Computed values

We ran HISS on D022 niobium trialuminide (-2% biaxial strain in the (110) plane) and found that its volume is 15.1 Å³/atom. When Pb4CdSeTe4 in I4/mmm, No. 139 is calculated with SCAN+rVV10, the formation energy is -0.37 eV/atom. We ran BEEF-vdW on Hf2GaAl3 in R-3m, No. 166 and found that its formation energy is -0.43 eV/atom. We ran hybrid DFT (HSE06) on Sc6TeSe in Amm2 (+3% biaxial strain in the (001) plane) and found that its volume is 23.4 Å³/atom. We ran rev-vdW-DF2 on Se3S in C2, No. 5 (C2 order with 0% unlike pairs) and found that its formation energy is 0.03 eV/atom. When Pd2CoNiSb8 in P-1, No. 2 is calculated with DFT-PBEsol, the volume is 21.1 Å³/atom. When TiCoP in F-43m, No. 216 is calculated with SCAN, the volume is 13.2 Å³/atom. We ran SG4 on KTaSe2 in P6_3/mmc, No. 194 (remark: without LO-TO splitting) and found that its highest zone-center phonon is 270 cm-1.